Calculated properties

PBE0-D3(BJ)/SMD//B3LYP-D4 predicts that the aqueous cleavage of the Si-O bond of SiF3-OSi(OH)3 (a cluster model of SiO2) by F⁻ (1 further explicit water, etchant at 1 mol/L, associative path) (remark: this method missed its lab check; the change with temperature is unreliable; with so few waters the barrier may be far off) has a lg(k/s⁻¹) per bond from Eyring theory at 80 °C and c(etchant) = 1 mol/L of 2.0.
LC-ωPBE-D3(BJ)/SMD//B3LYP-D4 predicts that the HfF3-NH2 + H2O reaction (aq, Hf–N cleavage, cluster model of oxidized Hf nitride surface) (hydrolytic cleavage in neat water with 3 additional explicit waters) (remark: this method missed its lab check; the change with temperature is unreliable; the metal has fewer neighbors than in many solids, so may react far more easily than its film; the metal may hold too few waters; ωB97M-V's barriers on metals are below measured ones) has a log10(k_Eyring/s⁻¹) per bond at 80 °C in pure water of 5.4 and a log10(k_Eyring/s⁻¹) per bond at 160 °C in pure water of 6.8.